r2SCAN predicts that cleavage fracture on a (111) plane decorated with Y_Rh substitutional defects in Rh in Fm-3m (4.0 Y per nm² or 1 per 4 primitive cells of the plane, neutral cell, cut between atomic planes 2.19 Å apart, with Y in the crystal before cleaving) (remark: r2SCAN probably overstates the clean faces' magnetism) has a net Bader charge of yttrium of 1.58 e, a minimum Y-Rh distance of 2.687 Å and an out-of-plane expansion at the sheet of 0.23 Å.
r2SCAN predicts that Ge on Y's site next to N on O's site in cubic Y2O3 in Ia-3 (charge -2, on the Y site with 6 O at 2.28 Å) has a Bader charge of one Y atom 3.9 Å from the defect center of 2.19 e, a Bader charge of one O atom 4.0 Å from the defect center of -1.42 e and a Bader charge of one Y atom 4.6 Å from the defect center of 2.20 e.
r2SCAN predicts that Y diffusing by the vacancy mechanism in N1 Nb1 in P-6m2 (on Nb's site, paired with a vacancy of Nb) has a Bader charge on Y at the saddle point of 1.74 e, a transition-state yttrium magnetic moment of 0 μB, a relaxation volume at the saddle point of 3.4 Å^3, a closest Y-N contact in the saddle-point configuration of 2.27 Å and a closest Y-Nb contact in the saddle-point configuration of 2.90 Å.
r2SCAN gives Y migration by the vacancy mechanism in IrAl in Pm-3m (on Ir's site, paired with a vacancy of Ir) a Bader charge on Y at the saddle point of 1.46 e, a transition-state yttrium magnetic moment of 0 μB, a relaxation volume at the saddle point of 18.0 Å^3, a closest Y-Al contact in the saddle-point configuration of 2.73 Å and a closest Y-Ir contact in the saddle-point configuration of 2.76 Å.